compound	system	method	remark	ω_harm [cm^-1]
(101) surface of α-cristobalite SiO₂ with 4.9 Q³ silanols/nm²	band of the umbrella of CH3 bonded to N (one mode per cell) at the reacting site after the step O-HfCl3* + MeNH2 → O-HfCl2(NHMe)* + HCl (earlier: HfCl4 binds at O-H and loses Cl as HCl), 1.6 nm² surface cell	rev-vdW-DF2	such values missed their lab check in r2SCAN+rVV10; the product may have lower forms	1406